{"compound": "Sr₂SiMnO₆", "space_group": "P3̄m1", "method": "DFT (PBEsol)", "remark": "not the ground state; doubtful", "directional harmonic mean hole mass ⟨1/mh*⟩⁻¹ [m₀]": 1.651}
{"compound": "bronze-phase titanium dioxide", "measured": "TiO2 (phase not stated): Debye temperature = 760 K (limit as T approaches 0 K)", "method": "GFN1-xTB (tight binding)", "ΘD (elastic) [K]": 604.1}